First-principles data

1. FeGeSi in Cmmm, -3% isotropic strain within the (001) plane: optB86b-vdW density of states N(E) averaged over approximately EF ± 0.4 eV 0.484 states/eV per atom, spin polarization near the Fermi level -28.08 %, largest local magnetic moment (spin contribution) 1.034 Bohr magnetons